Simulation summary

Task: estimate the HSE06-D3(BJ) on r2SCAN+rVV10 geometries result for one Se atom on free-standing graphene with a single C vacancy whose 3 rim atoms are replaced by N (translocation transition state) (remark: bonds of the sheet break open).
Answer: net spin moment 1 μB

Task: estimate the LAK on r2SCAN geometries result for a Zn atom (neighbours O at 2.08, 2.09, 2.10 and 2.20 Å; H at 1.70 Å; nearest metal Zn at 2.82 Å; 1.7 Å from the defect) at interstitial H (charge -1; as H on metal; nearest metals Zn at 1.7 Å, Zn at 1.8 Å, Zn at 2.8 Å, Zn at 3.1 Å and In at 3.5 Å) in amorphous In-Zn oxide (In:Zn = 1:1) (remark: such values missed their lab check; a learned potential made the glass; usually not the lowest form at this charge).
Answer: quadrupole coupling C_Q of ⁶⁷Zn 9.4 MHz and field-gradient asymmetry η 0.48

Task: estimate the GGA-PBEsol result for InN (space group P63mc) (wurtzite structure, in tension along [2-1-10], other stresses relaxed) (remark: the same calculation in r2SCAN missed its lab check).
Answer: ideal tensile strength (first peak of the true stress) 19.1 GPa

Task: estimate the r2SCAN+rVV10 result for selenium-substituted monoclinic HfO₂, space group P21/c, with Se on 3.12% of anion sites (no external stress, supercell composition Hf₃₂O₆₂Se₂).
Answer: mean Bader charge of Hf 2.70 e, mean Bader charge of O -1.36 e and mean Bader charge of Se -1.06 e

Task: estimate the r2SCAN+rVV10 result for the reaction O-AlMeCl* + N2H4 → O-AlCl(NHNH2)* + CH4 (co-reactant's ligand exchange; following O-H* + AlMe2Cl → O-AlMeCl* + CH4; the grafted Al is bonded to one O and one OH of the surface) on (101) face of α-cristobalite (SiO₂) bearing 4.9 single silanols (≡Si–OH) per square nanometre (1.63 nm² supercell) (remark: not checked against measurements; includes a rearrangement of the surface).
Answer: adsorption energy before reaction (negative if bound) -1.32 eV

Q: What does r²SCAN give for Ar at the bcc Mo Σ11 (332)[11̄0] symmetric tilt boundary (Γ = 1/0.93 atoms/nm²) (remark: not checked against measurements)?
A: The free-surface segregation energy from a substitutional site in bulk Mo (negative if bound) (solute left where the cleavage finds it) is -7.38 eV.

Task: estimate the CCSD(T)//ωB97X-D3(BJ) result for the gas-phase dissociative electron attachment e⁻ + AlCl2(dmae) → AlCl(dmae) + Cl⁻ (dmae: 2-dimethylaminoethoxo) (remark: not checked against measurements).
Answer: thermochemical threshold energy at 0 K 1.89 eV

Task: estimate the r²SCAN result for the monoclinic β polymorph of Ga₂O₃ (C2/m) with Ga-site Ta doping (site fraction 8.33%, dopant density 3.2×10²¹/cm³) (neutral dopants periodically arranged on Cs sites with 6-fold oxygen coordination, undoped lattice constants from r2SCAN, SOC omitted) (remark: not checked against measurements; dopant states pin the Fermi level, so the carrier count is an estimate).
Answer: mean energy of the third-lowest majority-spin Ta d level in the conduction band (above the valence band edge) 5.13 eV, bottom of the third-lowest majority-spin Ta d level in the conduction band (above the valence band edge) 5.08 eV, top of the third-lowest majority-spin Ta d level in the conduction band (above the valence band edge) 5.31 eV, filling of the third-lowest majority-spin Ta d level in the conduction band 0.0 % and share on Ta of the third-lowest majority-spin Ta d level in the conduction band 72 %

Q: What does r2SCAN ΔSCF on r2SCAN+rVV10 geometries give for an O atom (in C2HCoO2; bonded to C; one of 2 alike) of the adsorbed product of the step Si-H* + CoCp(CO)2 → Si-Co(CO)2* + CpH on dimerized Si(100) (2×1) with a monolayer of H, one on each dimer atom (adsorbed at an areal density of 0.85/nm²) (remark: its lab check passed, but had no case like this; the product may have lower forms)?
A: The core-level O 1s binding energy (from the vacuum level of the adsorbate-free surface, calibrated to one measured line) is 537.24 eV.

Task: estimate the ωB97M-V//PBE0-D3(BJ) result for the gas-phase reaction AlMeCl2 + HF → AlMeFCl + HCl (remark: not checked against measurements; the saddle lies below the separated products; the reactants first form a complex; the barrier from the reactants' complex may be much higher).
Answer: Gibbs energy of activation at 298 K and 1 bar (one step, from separated reactants) 5 kJ/mol, Gibbs energy of activation at 500 K and 1 bar (one step, from separated reactants) 36 kJ/mol and Gibbs energy of activation at 700 K and 1 bar (one step, from separated reactants) 66 kJ/mol

Task: estimate the RPBE result for cobalt monoaluminide (space group Pm3̄m, #221) (under equibiaxial tensile strain in the (110) plane, relaxed along the normal).
Answer: mean in-plane true stress (at 0.8% biaxial strain) 2.81 GPa, mean in-plane true stress (at 2% biaxial strain) 6.54 GPa, mean in-plane true stress (at 4% biaxial strain) 11.6 GPa, mean in-plane true stress (at 6% biaxial strain) 15.5 GPa, mean in-plane true stress (at 8% biaxial strain) 18.4 GPa and mean in-plane true stress (at 10% biaxial strain) 20.3 GPa

Q: What does r2SCAN with a full core hole give for an O atom (neighbours Ga at 1.80 Å (which has 4 O), Zn at 1.91 Å (4 O), Zn at 1.91 Å (4 O); 3.32 Å from the defect) at an O vacancy (charge +2; the missing O was bonded to 1 Ga and 2 Zn; nearest metals Zn at 2.5 Å, Zn at 2.5 Å, Ga at 2.8 Å, Ga at 3.1 Å and Ga at 3.4 Å) in amorphous Ga-Zn mixed oxide with a molar Ga-to-Zn ratio of 1:1 (remark: such values missed their lab check; a learned potential made the glass; includes a lasting rearrangement of the glass)?
A: The shift of the onset of the O K-edge absorption (relative to the same atom without the defect) is -0.63 eV and the shift of the centroid of the O K-edge absorption (relative to the same atom without the defect) is 0.03 eV.